Calculated properties

Within GGA-PBEsol, Ga2GeO (space group #122) is found to have a volume of 17.0 Å3/atom. Ba2MgMoO6 (space group #225) was studied in MACE-MPA-0 (machine-learned potential), where its volume equals 13.8 Å3/atom. TiSiC2 (space group #186) (under uniaxial strain of +0.75% in the [11-20] direction) was studied in MACE-MPA-0 (machine-learned potential), where its E_strain equals 0.334 meV per atom and its uniaxial normal stress (compression negative) equals 1.228 GPa. Within MS-B86bl, SrMnIrAs2 (space group F222) is found to have a magnetic moment of 0.00 μB/atom. Within SG4, AgSnBi (space group #70) is found to have a calculated electronic band gap of 0.00 eV. CaCu2In (space group #166) was studied in MACE-MPA-0 (machine-learned potential), where its elastic stiffness c44 equals 16.88 GPa, its Poisson's ratio νH in the Hill approximation equals 0.273, its speed of sound (longitudinal, polycrystalline) equals 3.234 km/s, its transverse wave speed cT in a polycrystalline solid equals 1.806 km/s and its Debye temperature derived from elastic moduli equals 215.8 K. Within N12, Si4GeSn3 (space group #156) (-1.6% isotropic strain within the (0001) plane) is found to have a volume of 24.4 Å3/atom. TaTiMoPd (space group #99) (+1.5% [100]/[001] shear strain) was studied in SCAN, where its electronic density of states near the Fermi level (within about 0.2 eV) equals 0.701 states/eV per atom and its Fermi velocity averaged over the Fermi surface equals 3.644 10⁵ m/s. C10H10FeN4O10 (space group P-1) was studied in HSE, where its me* equals 4.24 m_0. Within PET-OMat-S (machine-learned potential), Pt4CuZn3 (space group #139) (-1.5% isotropic strain within the (110) plane) is found to have a volume of 14.2 Å3/atom. Within SevenNet-l3i5+D3(BJ) (machine-learned potential), ScLuO3 (space group #167) is found to have an elastic stiffness c44 of 52.61 GPa, a Poisson's ratio νH in the Hill approximation of 0.365, a speed of sound (longitudinal, polycrystalline) of 5.308 km/s, a transverse wave speed cT in a polycrystalline solid of 2.448 km/s and a Debye temperature derived from elastic moduli of 348.4 K. Within HSE, Lu2InSi2 (space group Immm) is found to have an electronic density of states near the Fermi level (within about 0.2 eV) of 0.367 states/eV per atom.